Simulation summary

crystal	system	method	H-O distance at the transition state (a bond that the reaction forms) [Å]	H-N distance at the transition state (a bond that the reaction forms) [Å]	Zr-O distance at the transition state (a bond that the reaction forms) [Å]	O-H distance at the transition state (a bond that the reaction breaks, shorter of two) [Å]	O-H distance at the transition state (a bond that the reaction breaks, longer of two) [Å]	Zr-N distance at the transition state (a bond that the reaction breaks) [Å]
α-cristobalite SiO2(101) with 4.9 single silanols per nm²	reaction O-Zr(NMe2)3* + H2O + H2O → O-Zr(NMe2)2(OH)* + HNMe2 + H2O (co-reactant's ligand exchange; following O-H* + Zr(NMe2)4 → O-Zr(NMe2)3* + HNMe2; the grafted Zr is bonded to one O and one OH of the surface), 1.63 nm² cell	r2SCAN+rVV10	1.43	1.29	2.21	1.07	1.23	2.22